First-principles data

At the r2SCANh level, Tl3BaSr8Nb12O39N (space group Pm) (without spin polarization) shows a ρ_calc of 5.76 g/cm^3.
At the r2SCAN+rVV10 level, Pb13Bi10Te15 (space group C2/m) shows a ρ_calc of 8.55 g/cm^3, an E_compound − E_competing phases of 38 meV per atom, an energy of cohesion of 3.04 eV atom⁻¹ and a N(EF) of 0.17 per eV per atom.